DFT results

According to MACE-MPA-0 (machine-learned potential), CdSnSe (space group P3m1) has a Γ-point frequency of the computational cell's topmost phonon branch of 112.7 cm^-1.
According to PET-OMat-S (machine-learned potential), CdZn3Se2Te2 (space group R3m) (+1.5% uniaxial strain along [11-20]) has a ΔE vs. the undeformed cell of 1.013 meV per atom and a stress along the uniaxial loading direction (positive for tension) of 0.775 GPa.
According to PBEsol, tetragonal ordered Mg₀.₂Zn₀.₈Se (space group I4̄m2) has an atomic volume of 23.1 Å³ per atom.
At the HSEsol level, rhombohedral Bi1 Cs1 F6 Rb2 (space group R3) (under biaxial strain of -1% in the (0001) plane) shows a calculated bandgap energy of 6.20 eV.